Calculated properties

When the (11-20) surface of ZnSiP2 in P3m1 (3.7 Å film) is calculated with PBE+D3(BJ) (remark: doubtful: it includes the strain energy of another functional's geometry), the surface energy σ is 0.68 J/m2.